Simulation summary

Within r²SCAN+rVV10, P6/mmm VB2(10-11) on Pmn21 Cu2HgSiS4(010) (remark: this method failed a lab check: work of separation) is found to have an interface separation energy of 0.888 J m⁻².
Fm-3m Ag(100) on P-4m2 Si3Ge(210) [diamond structure (310)] was studied in r²SCAN+rVV10 (remark: this method failed a lab check: work of separation), where its interface separation energy equals 1.86 J m⁻².
cubic AlAs(100) deposited on orthorhombic SrSnO3(010), coincidence cell 2 was studied in r²SCAN+rVV10, where its interface separation energy equals 2.20 J m⁻², its smallest cross-interface atomic separation equals 1.84 Å and its interface dipole barrier equals 1.62 eV.
cubic YP(100) deposited on trigonal TiS2(0001) was studied in r²SCAN+rVV10 (remark: this method failed a lab check: work of separation), where its interface separation energy equals 0.681 J m⁻².
the junction between InAs and InP0.4375As0.5625, (001) orientation, at the in-plane lattice constant of GaSb was studied in HSE06 with spin–orbit coupling, where its conduction band offset Ec(InAs0.5625P0.4375) − Ec(InAs) equals 0.203 eV, its valence band offset Ev(InAs) − Ev(InAs0.5625P0.4375) equals 0.0991 eV, its calculated energy gap of InAs equals 0.263 eV and its calculated energy gap of InP0.4375As0.5625 equals 0.565 eV.
Within r²SCAN+rVV10, fcc Cu(100) deposited on monoclinic ZnAs2(100) (remark: this method failed a lab check: work of separation) is found to have an interface separation energy of 1.49 J m⁻².
Within r²SCAN+rVV10 with HSE06 band edges, single-layer MoSSe (S side down)/Sb(01-12) (remark: this method failed a lab check: a barrier's change between two contacts, against spectra) is found to have an n-type Schottky barrier of 0.245 eV and a p-type Schottky barrier of 1.70 eV.
Within r²SCAN with HSE06 band edges, Zr on InAlAs2(001) (remark: this method failed a lab check: a barrier's change between two contacts on one III–V crystal; this method failed a lab check: a barrier's change between two nitrides or other such compounds on Si or Ge) is found to have an n-type Schottky barrier of 0.408 eV and a p-type Schottky barrier of 0.952 eV.